Calculated properties

formula; space group; method; enthalpy of formation [eV per atom]
C8H8HoNO9; P-1; r²SCAN+rVV10; -1.05
YMg5Rh2; Immm; r2SCAN meta-GGA; -0.36
FrZnVP6O18; P1; r²SCAN+U; -2.44
YV2Al4; I4/mmm; r2SCAN meta-GGA; -0.44
PdIrSbO6; P-31c; r2SCAN meta-GGA; -0.92
NbPd9Ag2; P4/mmm; r2SCAN meta-GGA; -0.20
low-temperature Tl3PbBr5; -; r²SCAN+rVV10; -1.00
YCoF6; C2; r²SCAN+U; -3.25